Task: estimate the PBEsol on HSE06 geometries result for a pair made of H at an interstitial site and a substitutional Si impurity at the Hf site (H(i)–Si(Hf)) in ordered Hf0.5Zr0.5O2 in Pc, No. 7 (polar orthorhombic phase, Hf and Zr in alternate (001) planes, charge 0, spin 1/2, about C1 symmetry, nucleus: O with 1 Si at 1.66 Å and 2 Zr at 2.10 to 2.28 Å, 1.66 Å from the atom with the most spin) (remark: this charge is never the stable one).
Answer: ¹⁷O A_iso -35.1 MHz, anisotropic part b of the ¹⁷O hyperfine interaction (A∥ = a_iso + 2b) -8.75 MHz, ¹⁷O quadrupole coupling constant -3.10 MHz and net spin within the atom's Voronoi cell 0.054 electrons

Task: estimate the HSE result for a pair made of a substitutional Na impurity at the Zn site and a substitutional Na impurity at the Zn site (Na(Zn)–Na(Zn)) in wurtzite zinc monoxide in P6_3mc, No. 186 (charge -1, spin 1/2, about Cs symmetry, nucleus: Zn with 4 O at 1.92 to 1.99 Å, 3.08 Å from the atom with the most spin) (remark: the isotropic part lacks core polarization).
Answer: smallest-magnitude principal value of the ⁶⁷Zn hyperfine tensor -2.62 MHz, ⁶⁷Zn principal hyperfine coupling constant (intermediate in magnitude) -2.81 MHz and ⁶⁷Zn A-tensor principal value (largest by magnitude) -3.10 MHz

Task: estimate the GGA-PBEsol result for an ordered alloy with N on 1 of 8 As sites in GaAs in F-43m (neutral Ga8As7N cell of symmetry F-43m, in tension along [111], other stresses relaxed) (remark: not checked against measurements; the structure may change to another form before the highest stress; earlier instabilities weren't tested).
Answer: engineering strain corresponding to the ideal tensile strength 19.5 % and solute-induced relative change in the host's ideal strength in tension -19.4 %

Task: estimate the HSE06 on r²SCAN geometries result for an additional zinc atom in the amorphous Ga2O3 matrix (total charge +2, EF halfway between the band edges, sample mean over cells with the metal at each cell's lowest-energy site) (remark: not checked against measurements; a learned potential made the glass).
Answer: dissolution energy with respect to a free Zn atom -3.94 eV

Q: What does r²SCAN+rVV10 give for MoSSe (S-Mo-Se upward) sliding atop MoSSe (Se-Mo-S upward) from AbA BcB to AbA CaC stacking (out-of-plane pressure of 1 GPa, stacking labeled bottom to top, anions in uppercase) (remark: not checked against measurements)?
A: The FK-model line energy of a shear stacking boundary is 1.080 eV/nm, the tensile domain wall energy γDW from the Frenkel-Kontorova model is 1.750 eV/nm and the tensile domain wall width (Frenkel-Kontorova model) is 5.47 nm.

Task: estimate the LAK on r²SCAN geometries result for the nearest metal to an H on metal at an O vacancy holding two H (charge 0) in amorphous multicomponent oxide with In, Ga and Zn cations in a mole ratio of 2:3:1 (remark: such values missed their lab check; a learned potential made the glass; some sites include a lasting rearrangement of the glass).
Answer: average magnitude of C_Q(⁷¹Ga) over 9 such Ga sites 18.7 MHz, absolute ⁷¹Ga C_Q (lowest of 9 sites where that metal is Ga) 7.0 MHz, greatest absolute value of e²qQ/h (C_Q) for ⁷¹Ga among 9 such sites occupied by gallium 29.2 MHz and 1σ spread in the absolute ⁷¹Ga quadrupole coupling constant C_Q across 9 sites where the atom is Ga 6.8 MHz

Task: estimate the HSE result for a pair made of a substitutional S impurity at the N site and a substitutional B impurity at the Al site (S(N)–B(Al)) in w-aluminium nitride (charge 0, spin 1/2, about Cs symmetry, nucleus: B with 3 N at 1.60 to 1.61 Å, part of the defect and with the most spin) (remark: this charge is never the stable one).
Answer: ¹¹B quadrupolar coupling constant CQ 0.12 MHz, net spin within the atom's Voronoi cell 0.472 electrons, spin-up minus spin-down s occupation in the atom's PAW sphere 0.028 electrons and atomic p spin population ρp (PAW sphere) 0.239 electrons

Task: estimate the binary-encounter-Bethe (BEB) theory on G0W0 levels//ωB97X-D3(BJ) result for gaseous AlMe2(OtBu) (name: (tert-butoxo)dimethylaluminium) (remark: not checked against measurements).
Answer: total electron-impact ionization cross section at 10 eV 0.0187 Å², total electron-impact ionization cross section at 12 eV 0.565 Å², total electron-impact ionization cross section at 15 eV 2.77 Å², total electron-impact ionization cross section at 20 eV 8.14 Å², total electron-impact ionization cross section at 30 eV 15.7 Å² and total electron-impact ionization cross section at 50 eV 21.8 Å²

Task: estimate the result of a mean-field microkinetic model on r²SCAN+rVV10//rev-vdW-DF2 (worse than guessing on published processes) for TiSi2 by thermal atomic layer deposition, Ti(CH3CH(CH3)O)4, SiH3CH3 (AB sequence), on Si-terminated C49-TiSi2(021) (axes a < c < b) (doses: 10 Pa for 2 s then 100 Pa for 10 s, with 5 s purges) (remark: this model missed its lab check; growth from the precursor alone may be false; the model has no sink for the precursor's carbon, so any that stays limits growth; no growth of TiSi2, with solid SiC favoured; that may be false, as this functional puts deposition too far uphill; the precursor alone deposits more if its residues can form a compound).
Answer: net per-cycle Si growth at 400 °C 0.00 atoms/nm² and net per-cycle Ti growth at 400 °C 0.00 atoms/nm²

Task: estimate the RPBE on r²SCAN geometries result for Be migration by the vacancy mechanism in W in Pm-3n (on W's site, paired with a vacancy of W) (remark: not checked against measurements).
Answer: migration energy in the (001) plane 2.38 eV, upper bound on the barrier to 3D long-range migration, Em 2.49 eV, highest transition-state energy among the impurity hops, referenced to the ground-state impurity–vacancy complex 1.49 eV and solute–vacancy binding enthalpy at 0 K (positive when the pair is bound) 0.04 eV

Task: estimate the PBEsol on HSE06 geometries result for a pair made of a substitutional N impurity at the O site and a substitutional Ge impurity at the La site (N(O)–Ge(La)) in hexagonal lanthanum sesquioxide (charge +1, spin 1/2, on the O site with 4 La at a mean 2.39 Å, about C1 symmetry, nucleus: La with 7 O at 2.40 to 2.75 Å, 4.98 Å from the atom with the most spin) (remark: this charge is never the stable one).
Answer: net spin within the atom's Voronoi cell 0.011 electrons

Task: estimate the LAK on r²SCAN geometries result for an O atom (bonded to 4 In; 3.05 Å from the defect) at interstitial H (charge +1; as a hydroxyl; nearest metals In at 2.7 Å, Zn at 2.7 Å, In at 2.8 Å, In at 2.9 Å and In at 3.2 Å) in amorphous In-Zn-O with In:Zn = 5:1 (remark: such values missed their lab check; a learned potential made the glass; includes a lasting rearrangement of the glass).
Answer: nuclear quadrupole coupling constant C_Q of ¹⁷O 2.89 MHz